DFT results

a (001)-oriented W2Re surface (space group Fmmm, orthorhombic) (film 19.9 angstroms in thickness) was studied in EAM (force field), where its E_surf equals 2.5 J/m2. Within r²SCAN, a (100)-oriented TiGeSi surface (space group Fdd2, orthorhombic) (film 3.7 angstroms in thickness) is found to have a near-Fermi-level density of states (DOS, window half-width ≈ 0.4 eV) of 0.627 states/eV per atom.